{"compound": "W at the Σ5 symmetric tilt grain boundary on the (210) plane with [001] tilt axis in fcc Cu", "system": "one solute atom per 0.86 nm²", "method": "RPBE", "remark": "the same calculation in r2SCAN missed its lab check", "lowest segregation energy, referenced to a substitutional site in bulk Cu (negative values favour segregation) [eV]": -0.16}